First-principles data

Calculations on cubic Fe3W (Fm-3m) with SCAN (remark: doubtful: it includes the strain energy of another functional's geometry) yield a ΔE_mix vs. Im-3m W and Im-3m Fe of 32.15 meV per atom.